First-principles data

With r²SCAN, we obtain for Fe3Cr8S16 (space group P-4m2) a density of 3.71 g/cm³, an energy above competing phases of 0 meV/atom and a cohesive energy of 4.23 eV/atom.
With r2SCAN+rVV10, we obtain for AuCuI4 (space group P42/mcm, no. 132) a formation energy of -0.02 eV per atom.
With r²SCAN, we obtain for SnMn2Ba2Sb3 (space group Immm, no. 71) a magnetic moment of 0.00 μB per atom.
Calculations on Ag2Te (space group P63/mmc, no. 194) with GGA-PBE yield a magnetic moment of 0.00 μB per atom.
With r²SCAN, we obtain for Mn4DyO8 (space group Cm, no. 8) (remark: 4f moments left out) a magnetic moment of 0.23 μB per atom.
Calculations on W3Se2S4 (space group Cmcm, no. 63) with r2SCAN+rVV10 yield a volume of 19.0 Å³ per atom.
With r²SCAN, we obtain for GaLi (space group P63/mmc, no. 194) a bulk modulus of 42 GPa.
Calculations on V2C (space group P-3m1, no. 164) with r²SCAN yield a bulk modulus of 237 GPa.
Calculations on Rb2OsO4 (space group P63/mcm) with r²SCAN yield a formation energy of -1.55 eV per atom.
Calculations on CoCuLa2O6 (space group R-3, no. 148) with r²SCAN yield a bulk modulus of 183 GPa.
With r²SCAN, we obtain for Sn2AuNi2Mn2 (space group P-4m2, no. 115) a computed band gap of 0.00 eV.
With r2SCAN+U, we obtain for RhMnO3 (space group R3, no. 146) a formation energy of -1.48 eV per atom.
With r2SCAN+U, we obtain for Al7Ni3Yb6O24 (space group I-43d, no. 220) a formation energy of -3.00 eV per atom.
With r²SCAN, we obtain for GaLaSb2 (space group C2221, no. 20) a formation energy of -0.82 eV per atom.
Calculations on ZrOs2B (space group Pm-3m) with r²SCAN yield a volume of 13.9 Å³ per atom.
Calculations on BiRa2O3I (space group P21/m, no. 11) with r2SCAN+rVV10 yield a magnetic moment of 0.00 μB per atom.